Simulation summary

Formula, Space group, System, experimental value, Functional, Remark, Result
CdPtC2, "P4/nmm, #129", -, -, PBE, doubtful, D(E) averaged from about 0.2 eV below to about 0.2 eV above E_F 0.059 states/eV per atom
W2LiO4, "Fd-3m, #227", external pressure of 9 GPa, -, PBEsol, -, cell volume per atom 9.8 Å^3/atom
Hf3GeSi2N8, Pm, -, -, PBEsol, -, cell volume per atom 13.7 Å^3/atom
InSc2La2N5, "C2/m, #12", -, -, PET-OMat-S (machine-learned potential), -, bulk elastic modulus 130 GPa
In2Ga2Sr, "Imm2, #44", "(010) biaxial strain, ε = -1.6%", -, PBE, -, cell volume per atom 25.7 Å^3/atom
CFTSe (Cu2FeSnSe4), "I-42m, #121", "ε_[110] = -1.5%, uniaxial", "unstrained Cu2FeSnSe4 (tetragonal, I-42m): a = 5.704 Å, density = 5.63 g/cm³ (X-ray density)", PBEsol, -, lattice parameter along the a axis 5.632 Å; c 11.19 Å; calculated density 5.777 g/cm3; mean nearest-neighbour (NN) spacing 2.399 Å; minimum first-shell distance around Sn 2.629 Å; longest Sn–X distance (X = first-shell neighbor) 2.639 Å
indium nitride (InN), "P-6m2, #187", external pressure of 3 GPa, -, GFN1-xTB (tight binding), -, Voigt–Reuss–Hill shear modulus 27.16 GPa; aggregate Young's modulus Y (VRH) 75.88 GPa; enthalpy relative to the wurtzite phase 347.4 meV per atom
Cd3Na2Te4, "P-43m, #215", -, -, LDA, -, formation energy from the elements -0.49 eV/atom
NbTiCrN3, "P3m1, #156", "biaxially strained by -3% in the (0001) plane, cell otherwise fixed", -, PBE, -, mean nearest-neighbour (NN) spacing 2.074 Å; minimum first-shell distance around Cr 2.024 Å; longest Cr–X distance (X = first-shell neighbor) 2.050 Å
CoFe2, "Fmmm, #69", -, -, PBEsol, -, lattice parameter along the a axis 2.789 Å; cell length b 3.967 Å; c 11.87 Å; calculated density 8.627 g/cm3; mean nearest-neighbour (NN) spacing 2.413 Å; minimum first-shell distance around Co 2.413 Å
NbTaAg2O6, "R3, #146", same cell size and shape as Na2TaNbO6, -, PBE0@PBE, -, theoretical energy gap 4.56 eV
γ′-PdFe3N, -, -, -, SevenNet-0 (machine-learned potential), -, bulk elastic modulus 229 GPa
IrFe2CrTi4, "R3m, #160", -, -, r2SCAN, -, D(E) averaged from about 0.2 eV below to about 0.2 eV above E_F 0.535 states/eV per atom; DOS spin polarization near E_F -67.54 %; maximum atom-resolved spin moment 1.066 μ_B
LiBr, P63/mmc, "-3% biaxial strain in the (10-10) plane, other dimensions held", -, PBE, -, strain-induced change in total energy 8.372 meV per atom; avg. in-plane stress (+ = tension) -2.236 GPa
Ga2AlN3, P3m1, -, -, PBEsol, -, total (electronic + ionic) dielectric constant 9.7
V2K2OF10, "P2/c, #13", -, -, PBE+U, -, cell volume per atom 16.7 Å^3/atom